Computed values

Q: What does r²SCAN+rVV10 give for a Pt(110)/m-Hf$_{0.5}$Zr$_{0.5}$O$_2$(001) (P21/c)/Pt(110) capacitor under short-circuit boundary conditions (8 cation planes thick, ordered alloy, clamped to the polar phase's lattice, twofold axis a along the polar phase's long axis, fcc Pt strained to fit the film, abrupt single-domain model, at the narrower of its two interfaces) (remark: not checked against measurements; the electrode is strained by up to 5.7%; an electrode reconstructed)?
A: The N$_{contacts}$/A for O(film)–Pt(electrode) is 8.8 per nm², the minimum d(O–Pt) across the interface (film O, electrode Pt) is 1.99 Å, the mean contact distance d(O_film–Pt_electrode) is 2.15 Å, the N$_{contacts}$/A for Zr(film)–Pt(electrode) is 6.3 per nm², the minimum d(Zr–Pt) across the interface (film Zr, electrode Pt) is 2.78 Å and the mean contact distance d(Zr_film–Pt_electrode) is 3.03 Å.